Computed values

r²SCAN run on GeMo2Si3N8 (space group P3m1) finished: calculated density = 5.05 g/cm3, decomposition energy ΔEd (compound minus competing phases) = 0 meV/atom, atomization energy per atom = 5.72 eV per atom
GGA-PBE run on GaCr3O6 (space group R3) finished: calculated density = 5.40 g/cm3, decomposition energy ΔEd (compound minus competing phases) = 32 meV/atom, atomization energy per atom = 5.28 eV per atom
r2SCAN+rVV10 run on LiRu2CuAs2 (space group P4mm), no spin finished: calculated density = 7.67 g/cm3, atomization energy per atom = 4.56 eV per atom, D(EF) = 0.296 per eV per atom
r²SCAN run on NiAlO2 (space group P63/mmc) finished: calculated density = 5.03 g/cm3, decomposition energy ΔEd (compound minus competing phases) = 124 meV/atom, atomization energy per atom = 5.72 eV per atom, D(EF) = 0.21 per eV per atom
r²SCAN run on NbWOsB (space group Cmc21) finished: calculated density = 14.95 g/cm3, decomposition energy ΔEd (compound minus competing phases) = 106 meV/atom, atomization energy per atom = 7.51 eV per atom, D(EF) = 0.22 per eV per atom
GGA-PBE run on C16 Zr2Rh finished: calculated density = 7.91 g/cm3, decomposition energy ΔEd (compound minus competing phases) = -8 meV/atom, atomization energy per atom = 6.60 eV per atom, D(EF) = 1.53 per eV per atom
r²SCAN run on LiGdCuI5 (space group Cc) finished: calculated density = 4.83 g/cm3, decomposition energy ΔEd (compound minus competing phases) = 35 meV/atom, atomization energy per atom = 3.15 eV per atom
r²SCAN run on BaWON2 (space group Cmc21) finished: calculated density = 7.57 g/cm3, atomization energy per atom = 6.03 eV per atom
GGA-PBEsol run on KRh(CN)2 (space group Amm2) finished: calculated density = 3.24 g/cm3, D(EF) = 0.01 per eV per atom
r2SCAN+U run on Na2Ni2TiO5 (space group Cm) finished: calculated density = 4.76 g/cm3, decomposition energy ΔEd (compound minus competing phases) = 74 meV/atom
r²SCAN run on Ir2BeAl (space group Fm-3m) finished: calculated density = 14.30 g/cm3, decomposition energy ΔEd (compound minus competing phases) = 23 meV/atom, atomization energy per atom = 6.24 eV per atom, D(EF) = 0.21 per eV per atom
r²SCAN run on NaCrGe2O6 (space group C2/c) finished: calculated density = 4.60 g/cm3, decomposition energy ΔEd (compound minus competing phases) = -3 meV/atom, atomization energy per atom = 4.97 eV per atom